Se vacancy near the interface of amorphous HfO2 on monolayer WSe2, distance 1.6 Å from interface 2 into the WSe2 monolayer, site bonded to 3 W atoms / HSE06+D3(BJ) (remark: one site in one model; shallow levels aren't counted) / stable charge with the Fermi level at the VBM of monolayer WSe2 0.00 e / stable charge with the Fermi level at the CBM of monolayer WSe2 -2 e